* Ga3AlP4 [I-42m], Al migration by the interstitial mechanism, charge: 3, path: the easiest that leads in all three directions: r²SCAN on a learned potential's paths migration barrier Em for 3D percolation 1.27 eV
* Ca6In2O [Fm-3m], calcium diffusing interstitially, path: the easiest that leads in all three directions: r²SCAN on a learned potential's paths migration barrier Em for 3D percolation 0.25 eV
* Zr2Au [I4/mmm], Zr migration by the vacancy mechanism, path: the easiest that leads in all three directions: r²SCAN on a learned potential's paths migration barrier Em for 3D percolation 0.96 eV
* 3R-LaCuO2, copper vacancy hopping, ion charge: 1, path: the easiest that leads in all three directions: r²SCAN on a learned potential's paths migration barrier Em for 3D percolation 4.53 eV
* Mg2NiIr5B2 [P4/mbm], boron vacancy hopping, path: the easiest that leads in all three directions: r²SCAN on a learned potential's paths migration barrier Em for 3D percolation 2.98 eV
* 6H-perovskite Ba3ZnSb2O9, zinc vacancy hopping, ion charge: 2, path: the easiest that leads in all three directions: r²SCAN on a learned potential's paths migration barrier Em for 3D percolation 5.38 eV
* platinum cobaltate [R-3m], oxygen vacancy hopping, path: the easiest that leads in all three directions: r²SCAN+U on a learned potential's paths migration barrier Em for 3D percolation 6.35 eV
* CaMg2 [P63/mmc], Mg migration by the vacancy mechanism, path: the easiest that leads in all three directions: r²SCAN on a learned potential's paths migration barrier Em for 3D percolation 0.66 eV
* scandium sesquisulfide [Fddd], scandium vacancy hopping, ion charge: 3, path: the easiest that leads in all three directions: r²SCAN on a learned potential's paths migration barrier Em for 3D percolation 1.89 eV
* rhombohedral lanthanum gallate [R-3c], oxygen vacancy hopping, ion charge: -2, path: the easiest that leads in all three directions: r²SCAN on a learned potential's paths migration barrier Em for 3D percolation 0.50 eV
* α-molybdenum disilicide, silicon vacancy hopping, path: the easiest that leads in all three directions: r²SCAN on a learned potential's paths migration barrier Em for 3D percolation 1.35 eV
* PZT 50/50 [I4mm], lead diffusing interstitially, ion charge: 2, path: the easiest that leads in all three directions: r²SCAN on a learned potential's paths migration barrier Em for 3D percolation 1.05 eV
* Ca6CuSb2 [P-62m], calcium vacancy hopping, path: the easiest that leads in all three directions: r²SCAN+rVV10 on a learned potential's paths migration barrier Em for 3D percolation 0.64 eV
* ZrTaCr [Imma], Cr migration by the interstitial mechanism, path: the easiest that leads in all three directions: r²SCAN on a learned potential's paths migration barrier Em for 3D percolation 1.46 eV
* Ag3(NO3)2(N3) [Cmc21], Ag migration by the vacancy mechanism, charge: 1, path: the easiest that leads in all three directions: r²SCAN on a learned potential's paths migration barrier Em for 3D percolation 0.85 eV
* monoclinic Cu2SiS3 [Cc], copper vacancy hopping, ion charge: 1, path: the easiest that leads in all three directions: r²SCAN on a learned potential's paths migration barrier Em for 3D percolation 0.76 eV
* Rh7Bi4S4 [C2/m], sulfur vacancy hopping, path: the easiest that leads in all three directions: r²SCAN on a learned potential's paths migration barrier Em for 3D percolation 3.41 eV
* magnesium orthovanadate [Cmce], magnesium vacancy hopping, ion charge: 2, path: the easiest that leads in all three directions: r²SCAN on a learned potential's paths migration barrier Em for 3D percolation 1.55 eV
* indium vanadate-III, indium vacancy hopping, ion charge: 3, path: the easiest that leads in all three directions: r²SCAN on a learned potential's paths migration barrier Em for 3D percolation 3.40 eV
* ilmenite-type zinc metatitanate, zinc vacancy hopping, ion charge: 2, path: the easiest that leads in all three directions: r²SCAN on a learned potential's paths migration barrier Em for 3D percolation 0.77 eV
* potassium chloroplatinite [P4/mmm], chlorine vacancy hopping, ion charge: -1, path: the easiest that leads in all three directions: r²SCAN+rVV10 on a learned potential's paths migration barrier Em for 3D percolation 2.14 eV
* Fr2KI3 [P-3m1], potassium diffusing interstitially, ion charge: 1, path: the easiest that leads in all three directions: r²SCAN+rVV10 on a learned potential's paths migration barrier Em for 3D percolation 0.70 eV
* Hg2CdS3 [Cc], cadmium diffusing interstitially, ion charge: 2, path: the easiest that leads in all three directions: r²SCAN+rVV10 on a learned potential's paths migration barrier Em for 3D percolation 0.36 eV
* orthorhombic perovskite strontium hafnate [Pnma], strontium vacancy hopping, ion charge: 2, path: the easiest that leads in all three directions: r²SCAN on a learned potential's paths migration barrier Em for 3D percolation 3.56 eV